- V4S7 (P-3), element: S: r2SCAN, with a core hole mean S 2p3/2 BE (with core hole) 160.79 eV, site-to-site spread in S 2p3/2 binding energy (max − min) 0.44 eV